First-principles data

With PET-OMAD-S (machine-learned potential), we obtain for ordered Mg0.75Zn0.25Au (space group P4/mmm) a bulk modulus B0 of 94 GPa.
Calculations on Ag6 Pt5 (space group C2/m) with PET-OMAD-S (machine-learned potential) yield a bulk modulus B0 of 168 GPa.
With SevenNet-0 (machine-learned potential), we obtain for Co1 Si1 V1 (space group R-3m) a bulk modulus B0 of 195 GPa.
Calculations on Mo1 N7 Ti4 Zr2 (space group C2/m) with PET-MAD-S 1.6 (machine-learned potential) yield a bulk modulus B0 of 245 GPa.
Calculations on Al2 S2 Se2 Sr1 (space group Cccm) with DFT-r2SCAN yield a bulk modulus B0 of 37 GPa.
Calculations on Al2 Co3 Nb4 Ni3 (space group Pm) with MACE-MPA-0 (machine-learned potential) yield a bulk modulus B0 of 188 GPa.
Calculations on Ti3Ni2Si4 (space group C2/m) with DFT-PBEsol yield a bulk modulus B0 of 166 GPa.
With PET-OMAD-S (machine-learned potential), we obtain for Ge4 Nb1 Ta2 V1 Zr4 (space group C2/m) a bulk modulus B0 of 141 GPa.